formula, case, theory, remark, result
electron-impact dissociative attachment of ZrOBr gas forming ZrO and Br⁻, -, PBE0-D3(BJ)//ωB97X-D3(BJ), not checked against measurements; a ground state's spin is unsure, thermodynamic energy threshold E_thr at 0 K 0.99 eV
amorphous In-Ga-Zn oxide (In:Ga:Zn = 10:1:1), "O atom (neighbours In at 2.08 Å (which has 6 O), In at 2.18 Å (6 O), In at 2.26 Å (6 O), In at 2.63 Å (5 O); 2.6 Å from the defect) at an O vacancy (charge 0; the missing O was bonded to 2 In and 1 Zn; nearest metals In at 1.7 Å, In at 1.9 Å, Zn at 2.1 Å, In at 3.4 Å and In at 3.5 Å)", LAK with a full core hole on r²SCAN geometries, such values missed their lab check; a learned potential made the glass; it may ionize in a larger cell, shift in the O K-edge absorption threshold with respect to the same atom without the defect -0.18 eV; E_centroid(with defect) − E_centroid(without defect) for the same atom's O K-edge absorption -0.08 eV
clean copper (111) surface, "reaction HfCp(NMe2)3 → Hf(C5H5)(NMe2)2* + NMe2* (HfCp(NMe2)3 = (cyclopentadienyl)tris(dimethylamido)hafnium), supercell area of 0.88 nm²", RPBE//r²SCAN+rVV10, not checked against measurements, reaction energy from the separated reactants to the adsorbed products 1.97 eV
the reaction SiBrI* → SiBr* + I* on Si-terminated Mo3Si(110), -, harmonic transition-state theory on rev-vdW-DF2, this method missed its lab check on barriers, lg(k_fwd/s⁻¹) at 200 °C 11.3; lg(k_fwd/s⁻¹) at 300 °C 11.6; lg(k_fwd/s⁻¹) at 400 °C 11.8; log10 of the backward rate constant in site⁻¹ s⁻¹ at 300 °C and unit coverages 10.2
gas-phase reaction RuI4 → RuI3 + I, -, ωB97M(2)//PBE0-D3(BJ), not checked against measurements, DH_298 (bond dissociation enthalpy) 200.1 kJ/mol
"Ag at the Σ3 symmetric tilt GB (coherent twin, plane (112), axis [11̄0]) in bcc Mo", "substitutional (Mo replaced), solute loading 1.37 atoms per nm²", LAK + Landauer transport, the same calculation in r2SCAN missed its lab check on pure metals' clean boundaries; may not be converged, additional specific resistance due to the solute 0.094 fΩ m²; RA product 0.771 fΩ m²; R̄ 47.0 %; area-normalized Landauer conductance 0.6104 ×10¹⁵ S/m²
pair of neutral P and Sn atoms in vacuum, "lowest-energy state found, zero impact parameter, as a function of c.m. collision energy", scalar-relativistic CCSD(T), not checked against measurements, r_min at 1 eV 1.801 angstrom; r_min at 3 eV 1.720 angstrom; r_min at 10 eV 1.555 angstrom; r_min at 30 eV 1.328 angstrom; r_min at 100 eV 1.038 angstrom; r_min at 300 eV 0.800 angstrom
layered hexagonal (held flat) Al0.75Sc0.25N with Ga on 16.7% of the cation sites, "clamped to the wurtzite phase's (0001) plane at 0% biaxial strain, one quasi-random Al28Sc12Ga8N48 cell", DFT-r2SCAN, not checked against measurements, cell parameter a 3.231 angstrom; c-axis lattice constant 4.583 angstrom
"Sc-doped m-ZrO₂ (P21/c), 6.25 cat% Sc, with 1.56% compensating O vacancies", "Zr₃₀Sc₂O₆₃ SQS supercell, one configuration, matched to the polar phase's (001) plane at +2% biaxial strain, own lowest-energy orientation", DFT-PBEsol, not checked against measurements, energy relative to the polar orthorhombic Pca2_1 film -82.9 meV per formula unit
amorphous In-Ga-Zn-O (In:Ga:Zn = 2:1:1), "Zn atom (bonded to 4 O; 2.76 Å from the defect) at an O vacancy (charge +2; the missing O was bonded to 1 In, 1 Ga and 2 Zn; nearest metals Zn at 1.9 Å, In at 2.4 Å, Zn at 2.8 Å, Ga at 2.8 Å and Ga at 3.6 Å)", LAK on r²SCAN geometries, such values missed their lab check; a learned potential made the glass; includes a lasting rearrangement of the glass, nuclear quadrupole coupling constant C_Q of ⁶⁷Zn 27.1 MHz
reduced-density amorphous InGaZnO₄ (ρ = 4.75 g cm⁻³), "O atom (bonded to 1 In, 1 Ga and 1 Zn; 4.00 Å from the defect) at interstitial H (charge +1; as a hydroxyl; nearest metals Zn at 2.3 Å, Zn at 2.4 Å, In at 2.6 Å, Zn at 2.7 Å and Ga at 2.9 Å)", LAK on r²SCAN geometries, such values missed their lab check; a learned potential made the glass, ¹⁷O quadrupole coupling C_Q (eQV_zz/h) 4.49 MHz
adsorbed GeCl₄ on an unsupported MoS₂ monolayer, "undissociated, 0.72 molecules/nm²", r²SCAN+rVV10, -, minimum non-bonding separation of adsorbate Cl from surface S 3.63 angstrom; largest Δd(Ge-Cl) on adsorption 0.003 angstrom
[11̄0] symmetric tilt grain boundary Σ17(334) of body-centred cubic Nb, -, RPBE, the same calculation in r2SCAN missed its lab check, "grain-boundary energy, γ_GB 1.075 J m⁻²"
"Si0.5Ge0.5(100)-(2×1), with one H on each dimer atom", "reaction Ge-H* + GeH4 → Ge-GeH3* + H2, 1.22 nm² cell, gas at 10 Pa", transition-state theory on rev-vdW-DF2//r²SCAN+rVV10, not checked against measurements; one random arrangement of the alloy, common logarithm of k_des in s⁻¹ for the volatile product at 250 °C 11.0
reaction C6H6* → cyclo[CCHCHCHCHCH]* + H* on Si-terminated C49-TiSi2(021) (axes a < c < b), -, harmonic transition-state theory on r²SCAN+rVV10//rev-vdW-DF2, the same calculation in rev-vdW-DF2 missed its lab check on barriers, lg(k_fwd/s⁻¹) at 200 °C 1.8; lg(k_fwd/s⁻¹) at 300 °C 3.6; lg(k_fwd/s⁻¹) at 400 °C 4.9; log10 of the backward rate constant in site⁻¹ s⁻¹ at 300 °C and unit coverages -1.0; log10 of the reactive uptake coefficient per gas-surface collision at T = 300 °C -7.5
"Rh/1T-HfSe₂ monolayer with one upper-face Se monovacancy (one Rh atom, no substrate)", -, RPBE on r²SCAN+rVV10 geometries, the same calculation in r2SCAN+rVV10 missed its lab check, "binding energy at the most stable site, relative to the free atom (positive = bound) 4.86 eV; energy relative to an adatom on the pristine sheet at its deepest site -1.21 eV"